Computed values

VTiSiGe3 in C2
functional: rev-vdW-DF2
remark: doubtful: it includes the strain energy of another functional's geometry
formation energy per atom: -0.25 eV/atom